Calculated properties

ordered Hf0.25Zr0.25Ti0.5O2 (P422, No. 89)
functional: TPSS
remark: doubtful: it includes the strain energy of another functional's geometry
energy of mixing from HfTiO4 and ZrTiO4 in the P4/nbm structure: -0.095 meV/atom